LiRh2As [Fm-3m] by r2SCAN meta-GGA → total magnetic moment per atom 0.00 Bohr magnetons per atom
Au2KCsCl6 [#119] by HSEsol → average volume per atom 29.2 Å³/atom